DFT results

With r²SCAN+rVV10, we obtain for neutral antisite Ru on the Zn sublattice in RuPdZnGa [F-43m] (32-atom supercell) a density of states N(E) averaged over approximately EF ± 0.4 eV of 0.452 states/eV per atom. Calculations on a neutral La vacancy (next to 3 S and 3 Se) in La8GeSe4S3 [R-3m] (32-atom cell) with GGA-PBEsol yield a density of states N(E) averaged over approximately EF ± 0.4 eV of 0.472 states/eV per atom. Calculations on a neutral In monovacancy (site 7 of 8) in In8N5As3 [P3m1] (48-atom supercell) with r²SCAN+SOC (remark: doubtful) yield a density of states N(E) averaged over approximately EF ± 0.4 eV of 0.163 states/eV per atom. With HSE, we obtain for Ge substituting for C (next to 3 Mo and 1 Ta) in TaMoSiC3 [P3m1] (1 out of 12) (remark: doubtful: the average over energy may be far from the value at the Fermi level itself, and can even change the other way) a density of states N(E) averaged over approximately EF ± 0.4 eV of 0.235 states/eV per atom. Calculations on Pt2CuGa [P4/mmm] with r²SCAN+SOC yield a density of states N(E) averaged over approximately EF ± 0.4 eV of 0.234 states/eV per atom. Calculations on Cu3AuIn8 [P422] with HSE yield a density of states N(E) averaged over approximately EF ± 0.4 eV of 0.299 states/eV per atom and an E_mix (ref. AuIn2 and CuIn2, both I4/mcm) of -6.513 meV per atom. With GGA-PBEsol, we obtain for Cd substituting for Tl in thallium monotelluride (TlTe) [C2/c] (1 out of 16) (remark: doubtful) a density of states N(E) averaged over approximately EF ± 0.4 eV of 0.211 states/eV per atom. Calculations on HfZr3SeTe7 [Pm] with HISS yield a density of states N(E) averaged over approximately EF ± 0.4 eV of 0.102 states/eV per atom. With AM05, we obtain for Ag substituting for Pb in beta-LiPb (1 out of 16) a density of states N(E) averaged over approximately EF ± 0.4 eV of 0.354 states/eV per atom. Calculations on Ga substituting for Zn in Nb4ZnC2P [P-6m2] (1 out of 4) with r²SCAN yield a density of states N(E) averaged over approximately EF ± 0.4 eV of 0.338 states/eV per atom. Calculations on Au substituting for Pd in TiPdNi4 [F-43m] (1 in 4) with vdW-DF3-opt1 yield a density of states N(E) averaged over approximately EF ± 0.4 eV of 1.008 states/eV per atom. Calculations on Mg2Rh4SnGe [P4/mmm] with OFR2 yield a density of states N(E) averaged over approximately EF ± 0.4 eV of 0.445 states/eV per atom.